Computed values

compound, symmetry, case, theory, remark, result
"reconstructed hydroxylated tetragonal SrTiO3(001) with SrO termination, μ2-OH bridging two Sr plus lattice OH, after adsorption of 1.7 HF/nm²", -, 1.21 nm² slab cell, r2SCAN+rVV10, from a provisional projection, "mean ICOHP of the intact Sr–O back bonds before modification, for surface Sr bonded to 1 F of the added atoms -0.78 eV; back-bond strength as mean ICOHP after modification, intact Sr–O bonds of surface Sr bonded to 1 added F -0.67 eV"
dissociative electron capture by GaCl2(NiPr2) in the gas phase giving GaCl2 + NiPr2⁻, -, -, PBE0-D3(BJ)//ωB97X-D3(BJ), not checked against measurements, 0 K thermochemical threshold energy 2.36 eV
(110) MgF2, -, "reaction Mg* + F* + CH3COOH(g) → Mg(CH3COO)* + HF(g) at a top Mg atom (originally bonded to 5 F), 1.58 nm² slab cell", RPBE//r2SCAN+rVV10, not checked against measurements, energy of reaction for ligand uptake 0.07 eV
gas-phase abstraction Rh(acac)3 + CH3 → Rh(CH3C(O)CHC(CH2)O)(acac)2 + CH4, -, acac: acetylacetonate, PW6B95-D3(BJ)//ωB97X-D3(BJ), the same calculation in ωB97M-V missed its lab check on transition metals' reaction enthalpies, 298 K reaction enthalpy -50.2 kJ/mol
Ga2O3 (amorphous), -, "O atom (bonded to 3 Ga; 3.69 Å from the defect) at interstitial H (charge -1; as a hydroxyl; nearest metals Ga at 2.5 Å, Ga at 2.5 Å, Ga at 2.7 Å, Ga at 2.9 Å and Ga at 3.1 Å)", HSE06 on r2SCAN geometries, such values missed their lab check; a learned potential made the glass; metals trap two of the electrons, ¹⁷O QCC (C_Q) 5.86 MHz
"o-Hf0.5Zr0.5O2 (Pca2₁, polar)", -, "film constrained in plane to the (101) net of the polar phase, biaxially strained by +1%, own lowest-energy orientation, alloy modeled by one Hf16Zr16O64 SQS", HSE06 on r2SCAN+rVV10 geometries, not checked against measurements, ΔE vs. polar Pca21 film -0.2 meV per formula unit
β-Si3N4, P63/m, "P on Si's site next to Ti on Si's site, charge 0, spin 1/2, about C1 symmetry, nucleus: P with 4 N at 1.58 to 1.67 Å, part of the defect, 3.01 Å from the atom with the most spin", hybrid DFT (HSE06), the isotropic part lacks core polarization, isotropic ³¹P hyperfine coupling constant 110 MHz; ³¹P dipolar HFC A_dip (A∥ = A_iso + 2A_dip) 5.17 MHz
InGaZnO4 (amorphous), -, "O atom (bonded to 3 Ga; 2.55 Å from the defect) at an O vacancy with one H 2.2 Å away (charge -1; as H on metal; the missing O was bonded to 1 In, 1 Ga and 1 Zn; the metals nearest to the vacant site are In at 1.6 Å, Ga at 1.7 Å, Zn at 2.5 Å, Zn at 2.7 Å and Ga at 3.7 Å)", DFT (r2SCAN), "not checked against measurements; a learned potential made the glass; metals trap two of the electrons, and in HSE06 such forms are almost never as stable as charge +1; without the cell's charged background, about 0.2 eV higher per unit of positive charge; with the core hole its sign may differ", initial-state O 1s binding energy relative to the average for oxygen in the defect-free film 0.40 eV; change in the atom's initial-state O 1s binding energy on introducing the defect -0.34 eV
the fourth intermediate in the aqueous cleavage of the Si-N bond of Si(OSiH3)(NH2)2-NHSiH3 (a cluster model of silicon oxynitride) by H2F3⁻, -, "3 further explicit waters, etchant at 1 mol/L, associative path; at this point: adduct", B3LYP-D4/C-PCM, -, Si–N distance to the leaving group 1.929 Å
reaction CH3CH2C* → CH3CHC* + H* on Al-terminated D023-ZrAl3(110), -, -, RPBE//rev-vdW-DF2, -, "forward barrier Ea,fwd, referenced to the adsorbed reactant 0.75 eV"
zinc-blende GaP, F-43m, "Mg on Ga's site, charge -1, atom: P with 3 Ga at 2.32 to 2.33 Å and 1 Mg at 2.46 Å, 2.5 Å from the defect", PBEsol ΔSCF on r2SCAN geometries, "such values missed their lab check, which had only other elements; one k-point can split like atoms by about 0.3 eV", P 2p core-level binding energy shift from the defect-free crystal -0.78 eV
"MoSSe homobilayer stacked AbA AbA, atomic sequence Se-Mo-S-S-Mo-Se from the bottom", -, "under +2% biaxial strain, stacking listed bottom to top, anions in uppercase", r2SCAN+rVV10, not checked against measurements, energy relative to AbA BcB stacking 79.84 meV per unit cell; distance from the top atomic plane of the lower layer to the bottom atomic plane of the upper layer 3.701 Å
the aqueous cleavage of the Si-N bond of Si(NHSiH3)2(OH)-NHSiH3 (a cluster model of silicon nitride) by F⁻ with NH4⁺, -, "3 further explicit waters, etchant at 1 mol/L, its parts already together, associative path", LC-ωPBE-D3(BJ)/SMD//B3LYP-D4, this method missed its lab check; ωB97M-V's Si-N barriers are far below those from measured etch rates, "free energy of activation ΔG_act (25 °C, max. rise from reactants or any prior minimum) 50.1 kJ/mol; log10 of the pseudo-first-order Eyring rate constant per bond in s⁻¹ at 25 °C and 1 mol/L preassociated etchant 4.0"
bare α-Al2O3 (0001) substrate, -, "C atom (bonded to 3 H and N; C-N 1.49 Å; one of 2 alike) of intact adsorbed Ta(NMe2)5, adsorbate coverage of 0.73 per nm²", HSE06 ΔSCF on r2SCAN+rVV10 geometries, "its lab check passed, but had no case like this; partly dissociated, with a bond stretched by over 18%; at best metastable, as a reacted form is lower", "EB(C 1s) (adsorbate-free surface E_vac = 0, calibrated to one experimental line) 290.40 eV"
Nb_4 cluster on the bare buckled-dimer Ge(100) surface in its p(2×2) cell, -, energetically preferred 3D or upright adsorption geometry, r2SCAN+rVV10, may include a change of the surface itself; an atom lies within the surface, smallest Nb-Nb separation within the cluster 2.47 Å; distance to the nearest surface Ge atom 2.48 Å; total Bader charge of the cluster 3.16 e; sum of the Hirshfeld spin moments of the cluster atoms 0.0 μB; cluster–substrate binding energy excluding the relaxation of the detached cluster (positive = bound) 14.12 eV
h-BN, P63/mmc, "B on N's site next to Be on B's site, at the measured lattice, charge 0, spin 1/2, about Cs symmetry, nucleus: B with 2 N at 1.41 to 1.47 Å and 1 B at 1.59 Å, 1.59 Å from the atom with the most spin, mean of 2 alike", hybrid DFT (HSE06), -, nuclear quadrupole coupling constant of ¹¹B 4.07 MHz; asymmetry of the EFG tensor 0.31; Voronoi spin population of the atom 0.058 electrons; s contribution to the site's PAW-sphere spin magnetisation -0.004 electrons; spin-up minus spin-down p occupation in the atom's PAW sphere 0.010 electrons
"adsorbed SiH3SiHSiH3 on CoSi(100) (mixed Co/Si termination, CO precoverage 3.4 nm⁻²)", -, slab cell with a surface area of 1.17 nm², rev-vdW-DF2, this method missed its lab check on clean surfaces; an adsorbate has partly split, formation energy ΔEf with respect to gaseous SiH4 and H2 -3.07 eV; adsorption energy relative to that on the clean surface (positive = destabilized) 0.43 eV
interstitial In near the interface of amorphous Al2O3 on amorphous InGaZn4O7, -, "4.5 Å into the amorphous Al2O3 from interface 2, bonded to 6 O at charge +3, bonded to 1 Al + 1 O at charge +1", hybrid DFT (HSE06), one site in one model; one charge is only metastable; this method missed its lab check, +3/+1 trap level above the valence band edge of amorphous Al2O3 2.97 eV; trap level (+3/+1) below EC of a-Al2O3 2.47 eV; +2/+1 trap level above the valence band edge of amorphous InGaZn4O7 2.58 eV; trap level (+2/+1) below EC of a-InGaZn4O7 -0.11 eV; +2/+1 trap level above the valence band edge of amorphous Al2O3 2.43 eV; trap level (+2/+1) below EC of a-Al2O3 3.01 eV
a free-standing (001) film of 6 cation layers cut from antipolar orthorhombic (Pbca) ZrO2, -, "indexed on a 10.1 × 5.3 × 5.1 Å cell, at +3% biaxial strain, bare", PBEsol on r2SCAN+rVV10 geometries, not checked against measurements; it may have no barrier to the lower form; only metastable, "specific surface energy (mean of both faces, relative to the equally strained crystal) 1.4 J/m2; energy with respect to strain-free monoclinic bulk (P21/c) 556.1 meV per cation; absolute electrostatic potential energy difference between the vacuum regions on either side of the slab 0.01 eV"
tantalum disilicide (TaSi2), P6222, "Pd solute, Δμi ≤ 0 and vacancy E_f ≥ 0 as the only bounds on the rich limits, no limits from other compounds", RPBE on r2SCAN geometries, the same calculation in r2SCAN missed its lab check; this route is in doubt, "activation energy for Ta-vacancy-mediated diffusion at equilibrium under Ta-rich conditions, referenced to the most stable site 9.89 eV; Si-rich equilibrium activation enthalpy of diffusion via V_Ta, with its most stable site as the zero of energy 6.62 eV"
Pd(111) + 7.6 Br/nm² (adsorbed on the bare surface), -, 0.79 nm² slab cell, r2SCAN+rVV10, "a rebuilt layer, which a real surface needn't reach; its electronic state is in doubt; r2SCAN+rVV10's magnetism here may be an artefact", "⟨q_Bader⟩ before modification, lifted surface Pd bonded to 4 added Br -0.04 e; mean Bader charge after the modification, lifted surface Pd bonded to 4 Br of the added atoms 0.43 e; average length of the intact Pd–Pd back bonds before surface modification, for a lifted surface Pd that binds 4 added Br 2.751 Å; Pd–Pd distance following modification, averaged over the intact back bonds of a lifted surface Pd carrying 4 added Br 3.262 Å"
bulk crystalline LaCl3, P63/m, etch reaction LaCl3(s) + 3 C2H6(g) → La(C2H5)3(g) + 3 HCl(g), r2SCAN+rVV10, -, overall reaction energy per atom removed 11.68 eV
protonolysis reaction Ta(NH2)I4(g) + NH3(g) → Ta(NH2)2I3(g) + HI(g), -, -, ωB97M-V//ωB97X-D3(BJ), this method missed its lab check on activation energies, relative enthalpy ΔH of the singlet TS in step 2 of 2 at 298 K (separated reactants as zero) 17.8 kJ/mol
W substituting for Ni at the coincidence interface of NiAl(110) with Ru(0001), -, "substituting on the most compressed Ni site, one solute atom per 0.93 nm², matched at 8:15 surface cells, rotated by 30°, Ru strained by -0.2% and -2.2%", DFT (r2SCAN), "not checked against measurements; an idealized interface, with no sites tried inside the Ru", "bulk-to-segregation-site energy difference for the solute, substitutional in bulk NiAl as reference (negative = exothermic segregation) -0.05 eV"
"Si0.5Ge0.5(100)-(2×1), with one H on each dimer atom", -, "band of the wag of CH2 bonded to C and N (3 modes per cell) at the reacting site after the step Si-H* + Hf(NEtMe)4 → Si-Hf(NEtMe)3* + HNEtMe, 1.2 nm² cell", DFT-PBEsol, one random arrangement of the alloy; the product may have lower forms, intensity-weighted average harmonic wavenumber 1308 cm^-1
amorphous InZnO_x (In/Zn = 2/1), -, "In atom (bonded to 6 O; 2.83 Å from the defect) at interstitial H (charge -1; as a hydroxyl; nearest metals In at 2.4 Å, In at 2.5 Å, Zn at 2.6 Å, In at 2.7 Å and In at 2.8 Å)", DFT (r2SCAN), "such values missed their lab check, which had only other elements; a learned potential made the glass; it may ionize in a larger cell; metals trap two of the electrons, and in HSE06 such forms are almost never as stable as charge +1; includes a lasting rearrangement of the glass", quadrupole coupling constant C_Q of ¹¹⁵In 161 MHz; asymmetry ηQ of the quadrupole coupling tensor 0.19
Fe adatom on free-standing monolayer 2H-MoSe2, -, -, hybrid DFT (HSE06), such values missed their lab check, (+/0) CTL above the VBM 1.22 eV; (+/0) CTL below the CBM 0.75 eV; (+1/0) charge transition level relative to the vacuum level -4.50 eV
metallic rhodium (Rh), Fm-3m, "solute element Ru at the (111)-oriented free surface, Ru_ad bound to the close-packed B-step with a triangular microfacet, one adatom per 8.0 Å step length, non-reconstructed (332) vicinal slab, 12.3 Å terraces", LDA on rescaled PBEsol geometries, -, local magnetic moment on Ru 0.0 μB
4H-SiC(0001) surface with 1 ML OH (one per outermost Si atom), -, "ordered monolayer of the aminosilane C10H16F9NSi (O-H* + R-SiMe2(NMe2) → O-SiMe2R* + HNMe2, R = 1H,1H,2H,2H-perfluorohexyl)", rev-vdW-DF2, this kind of calculation missed its lab check; on the hexagonally stacked one of this polytype's two terraces, "surface density that minimises the energy per adsorbed molecule (2.04, 2.44 and 3.05 compared) 2.04 molecules/nm²"
H adatom on Ni-terminated δ-Ni2Si(100) (b < a < c setting) with 6.7 I nm⁻² preadsorbed, -, slab cell with a surface area of 1.05 nm², RPBE//rev-vdW-DF2, the same calculation in rev-vdW-DF2 missed its lab check on clean surfaces, formation energy w.r.t. H2 gas -0.02 eV; adsorption energy relative to that on the clean surface (positive = destabilized) 0.17 eV
amorphous In-Ga-Zn oxide (In:Ga:Zn = 10:1:1), -, "Ga atom (bonded to 4 O; 3.90 Å from the defect) at an O vacancy (charge +2; the missing O was bonded to 2 In and 1 Zn; nearest metals In at 2.4 Å, Zn at 2.5 Å, In at 2.6 Å, In at 3.3 Å and In at 3.6 Å)", HSE06 on r2SCAN geometries, such values missed their lab check; a learned potential made the glass; the structure isn't a minimum in HSE06; includes a lasting rearrangement of the glass, quadrupole interaction constant C_Q of the ⁷¹Ga nucleus 20.8 MHz
a shorted capacitor of wurtzite Al0.67Sc0.33N (0001) between Ru(0001) electrodes, -, "8 cation planes thick, ordered alloy with zigzag chains of the rarer cation, hcp Ru strained to fit the film, abrupt single-domain model, with 1 N added for each outermost cation at its top interface", LDA on r2SCAN+rVV10 geometries, "not checked against measurements; such voltages were far off in lab checks, mostly with the wrong sign", (φn^top − φn^bottom)/e at zero displacement field 0.61 V